{"compound": "Be3ZnSeTe3", "space_group": "Pm", "method": "MACE-MPA-0 (machine-learned potential)", "lowest Γ-point phonon frequency excluding acoustic modes (imaginary reported as negative) [cm^-1]": 54.95}
{"compound": "Ga2AlN2P", "space_group": "Imm2", "method": "WC", "formation energy [eV/atom]": -0.51}
{"compound": "Cs2AgAuTe2", "space_group": "P-6m2", "method": "MACE-MPA-0 (machine-learned potential)", "lowest Γ-point phonon frequency excluding acoustic modes (imaginary reported as negative) [cm^-1]": 24.24}
{"compound": "BaPdNiAl", "space_group": "R3m", "method": "HSE", "electronic DOS in a window of about ±0.2 eV centered on the Fermi energy [states/eV per atom]": 0.381, "mean Fermi speed [10⁵ m/s]": 5.370}